Simulation summary

Calculations on Mn3Pd4In in I4/mmm with DFT (PBEsol) (remark: not the ground state) yield an E_form of -0.2 eV atom⁻¹.
With GW (G0W0@PBE), we obtain for TiGeO4 in Cmmm (on the lattice of SnGeO4) a computed smallest valence-to-conduction band gap at the same k-point of 2.330 eV.
With PET-OMat-S (machine-learned potential), we obtain for LaMn2SiN in Cmcm an E_form of -0.8 eV atom⁻¹.
Calculations on BaKBiTe3 in P21/m with ωB97X yield a computed bandgap energy of 6.2 eV.